DFT results

DFT (PBEsol) gives orthorhombic GaMg2PN4 (Pmn21) a cell volume per atom of 11 Å3/atom. PET-OMAD-S (machine-learned potential) predicts that triclinic Ru4SbAs3S4 (P1) has a cell volume per atom of 17 Å3/atom.